Calculations on yttrium nickel silicide (Y$_{12}$Ni$_5$Si$_2$) (Imm2) with r²SCAN yield a largest atomic moment of 0.12 μB, a magnetisation of 0.02 T, a size of the spin polarisation at Fermi level of 0.0 % and a lead of parallel spins over the best other order of 4.3 meV per magnetic atom.